Task: estimate the r2SCAN+rVV10 result for an F atom (in a molecule with no bond to the surface; bonded to H; accepting 2 H bonds from O, donating an H bond to O) of intact adsorbed HF on amorphous InGaZnO4 with 6.9 OH groups/nm² (areal coverage of 0.86 per square nanometer) (remark: one small patch, and a learned potential made the glass; the surface is metastable, as it has a lower form; at best metastable, as a reacted form is lower; a bond of the surface opens).
Answer: d(F–H) 1.07 Å, shortest HB length rHB (H to acceptor, accepted from O–H) 1.79 Å, r(H···O) as hydrogen-bond donor 1.30 Å and height above the topmost non-hydrogen atom of the adsorbate-free surface 0.0 Å